ScPt2Zn (space group P4/mmm) by PET-OMAD-S (machine-learned potential) -> enthalpy of formation -0.95 eV/atom
BaSe (barium selenide) (space group P6₃/mmc, hexagonal) by DFT (PBEsol) -> enthalpy of formation -2.02 eV/atom [observed: BaSe (cubic, Fm-3m): formation enthalpy -364 kJ/mol]
ScHfNO₂ (space group I2₁2₁2₁, orthorhombic) by DFT (r2SCAN) -> enthalpy of formation -3.06 eV/atom
ScAgSe₂ (space group R3m, rhombohedral) by DFT (r2SCAN) -> enthalpy of formation -1.28 eV/atom
WCu₄Al (space group Cmmm, orthorhombic) by hybrid DFT (HSE06) (remark: doubtful: it includes the strain energy of another functional's geometry) -> enthalpy of formation 0.17 eV/atom
YGaCu₂Te₄ (space group P2/m, monoclinic) by PET-OMat-S (machine-learned potential) -> enthalpy of formation -0.45 eV/atom
Na₂YScSe₄ (space group P2/m, monoclinic) by DFT-LDA -> enthalpy of formation -1.68 eV/atom
In₅N₂PAs₂ (space group R3m, rhombohedral) by DFT (r2SCAN) -> enthalpy of formation -0.06 eV/atom